First-principles data

defect chalcopyrite CdAl2Se4 (space group I-4), at 300 K
functional: r²SCAN+rVV10
median mean free path Λ of thermal energy carriers: 94 nm
median velocity of the phonons responsible for heat conduction: 2.1 km/s
median relaxation time τ of the heat carriers: 37 ps

Ba3 Hf2 O9 Zr1 (space group P-3m1), 600 K
functional: r2SCAN meta-GGA
median mean free path Λ of thermal energy carriers: 2.9 nm
median velocity of the phonons responsible for heat conduction: 3.0 km/s
median relaxation time τ of the heat carriers: 1.5 ps